Computed values

Q: What does HSE06 hybrid DFT give for NiAs-type AlAs in P63/mmc (+2% uniaxial strain along [0001])?
A: The lowest optical phonon at the zone centre (negative if imaginary) is 156.0 cm⁻¹.

Q: What does DFT (PBEsol) give for Cs2TiF6 in P-3m1?
A: The calculated band gap is 5.1 eV.